r2SCAN+D4 predicts that LiGa4GeSb3 (P-42m) has a density of 5.41 g/cm³.

r2SCAN gives V2RuSi6 (Cccm) a net magnetic moment of 0.00 μB/atom.